{"formula": "AlCp adsorbed on Al-terminated Al3Ti(110)", "xc": "rev-vdW-DF2", "d(Al_ads–Ti_surf), shortest [Å]": 2.59, "shortest adsorbate-surface Al-Al bond length [Å]": 2.96, "longest Al-C bond length in the adsorbate [Å]": 2.29, "longest intra-adsorbate C-C bond length [Å]": 1.43}